DFT results

At the learned potential, on a structure that it relaxed and DFT didn't level, the (13-41) surface plane of MnCo6Ni6B (R-3) (slab: large) shows an adsorption energy of H2O predicted by a machine-learned interatomic potential on its own optimized structure, with no DFT optimization of -0.61 eV, an adsorption energy of NH3 predicted by a machine-learned interatomic potential on its own optimized structure, with no DFT optimization of -1.41 eV and an E_ads(H2O) − E_ads(NH3) (MLIP energies, MLIP-relaxed geometry, no DFT relaxation) of 0.80 eV. At the learned potential, on a structure that it relaxed and DFT didn't level, the (213) surface plane of Co5Ir2Pd8 (I4/m) (slab: large) shows an adsorption energy of H2O predicted by a machine-learned interatomic potential on its own optimized structure, with no DFT optimization of -0.50 eV, an adsorption energy of NH3 predicted by a machine-learned interatomic potential on its own optimized structure, with no DFT optimization of -1.19 eV and an E_ads(H2O) − E_ads(NH3) (MLIP energies, MLIP-relaxed geometry, no DFT relaxation) of 0.69 eV. At the learned potential, on a structure that it relaxed and DFT didn't level, the (120) surface plane of CeP2O7 (P212121) shows an adsorption energy of H2O predicted by a machine-learned interatomic potential on its own optimized structure, with no DFT optimization of -2.24 eV, an adsorption energy of NH3 predicted by a machine-learned interatomic potential on its own optimized structure, with no DFT optimization of -2.18 eV and an E_ads(H2O) − E_ads(NH3) (MLIP energies, MLIP-relaxed geometry, no DFT relaxation) of -0.06 eV. According to learned potential, on a structure that it relaxed and DFT didn't, the (021) surface of Ir8Ge7B (Pm) (slab: large) has an adsorption energy of H2O predicted by a machine-learned interatomic potential on its own optimized structure, with no DFT optimization of -0.44 eV, an adsorption energy of NH3 predicted by a machine-learned interatomic potential on its own optimized structure, with no DFT optimization of -0.96 eV and an E_ads(H2O) − E_ads(NH3) (MLIP energies, MLIP-relaxed geometry, no DFT relaxation) of 0.52 eV.